Computed values

CsPr(SO4)2 (Pnna) was studied in r²SCAN, where its per-atom electron population of the occupied O(2p) states equals 4.9 and its normalized first moment of the occupied O 2p projected density of states about the VBM equals -2.55 eV. Within r²SCAN, SnRh₃La₂ (R3̄m, #166) is found to have a per-atom electron population of the occupied La(5d) states of 2.1, an occupied La 5d band center relative to the Fermi level of -2.67 eV, a per-atom electron population of the occupied La(4f) states of 0.2, an occupied La 4f band center relative to the Fermi level of -1.93 eV, a per-atom electron population of the occupied Rh(4d) states of 8.4 and an occupied Rh 4d band center relative to the Fermi level of -2.40 eV. C20H39N5O7 (P1) was studied in r²SCAN+rVV10, where its per-atom electron population of the occupied N(2p) states equals 3.3 and its normalized first moment of the occupied N 2p projected density of states about the VBM equals -5.17 eV. Within r²SCAN, Pt₃PdSb₈ (R3̄, #148) is found to have a per-atom electron population of the occupied Sb(5p) states of 3.3 and an occupied Sb 5p band center relative to the Fermi level of -3.30 eV. Within r²SCAN, Y2Au3Sn (Pmm2) is found to have a per-atom electron population of the occupied Y(4d) states of 2.1, an occupied Y 4d band center relative to the Fermi level of -2.79 eV, a per-atom electron population of the occupied Au(5d) states of 9.6, an occupied Au 5d band center relative to the Fermi level of -4.99 eV, a per-atom electron population of the occupied Sn(5s) states of 1.4 and an occupied Sn 5s band center relative to the Fermi level of -7.95 eV. Within r²SCAN, Ga₇AuCa₂ (P4̄m2, #115) is found to have a per-atom electron population of the occupied Au(5d) states of 9.6, an occupied Au 5d band center relative to the Fermi level of -5.18 eV, a per-atom electron population of the occupied Ga(4s) states of 1.1, an occupied Ga 4s band center relative to the Fermi level of -6.85 eV, a per-atom electron population of the occupied Ga(4p) states of 2.4 and an occupied Ga 4p band center relative to the Fermi level of -3.57 eV. Within r²SCAN, La₂Pd₂GeBi (P6̄m2, #187) is found to have a per-atom electron population of the occupied La(5d) states of 1.9, an occupied La 5d band center relative to the Fermi level of -2.02 eV, a per-atom electron population of the occupied La(4f) states of 0.2, an occupied La 4f band center relative to the Fermi level of -1.32 eV, a per-atom electron population of the occupied Pd(4d) states of 9.3 and an occupied Pd 4d band center relative to the Fermi level of -2.87 eV. Zr5Mn4Pt (P4/mmm) was studied in r²SCAN, where its per-atom electron population of the occupied Zr(4d) states equals 3.2, its occupied Zr 4d band center relative to the Fermi level equals -2.03 eV, its per-atom electron population of the occupied Mn(3d) states equals 5.6, its occupied Mn 3d band center relative to the Fermi level equals -2.72 eV, its per-atom electron population of the occupied Pt(5d) states equals 8.9 and its occupied Pt 5d band center relative to the Fermi level equals -4.09 eV. InNaGe₂O₆ (C2/c, #15) was studied in r²SCAN, where its per-atom electron population of the occupied In(5s) states equals 0.5, its normalized first moment of the occupied In 5s projected density of states about the VBM equals -4.87 eV, its per-atom electron population of the occupied In(5p) states equals 0.7, its normalized first moment of the occupied In 5p projected density of states about the VBM equals -3.09 eV, its per-atom electron population of the occupied Ge(4s) states equals 0.5 and its normalized first moment of the occupied Ge 4s projected density of states about the VBM equals -7.01 eV. Within r²SCAN, Ga₃Zn₂Ba₂ (C2/m, #12) is found to have a per-atom electron population of the occupied Ba(5p) states of 6.0, an occupied Ba 5p band center relative to the Fermi level of -13.97 eV, a per-atom electron population of the occupied Zn(3d) states of 10, an occupied Zn 3d band center relative to the Fermi level of -7.51 eV, a per-atom electron population of the occupied Ga(4s) states of 1.4 and an occupied Ga 4s band center relative to the Fermi level of -6.23 eV. Within r²SCAN, ScPd3Ga2 (P63/mmc) is found to have a per-atom electron population of the occupied Ga(4p) states of 2.3 and an occupied Ga 4p band center relative to the Fermi level of -3.46 eV. Co₂BaS₃ (Cmcm, #63) was studied in r²SCAN, where its per-atom electron population of the occupied Ba(5p) states equals 6.0, its normalized first moment of the occupied Ba 5p projected density of states about the VBM equals -13.76 eV, its per-atom electron population of the occupied Co(3d) states equals 7.5, its normalized first moment of the occupied Co 3d projected density of states about the VBM equals -2.84 eV, its per-atom electron population of the occupied S(3p) states equals 5.0 and its normalized first moment of the occupied S 3p projected density of states about the VBM equals -3.73 eV.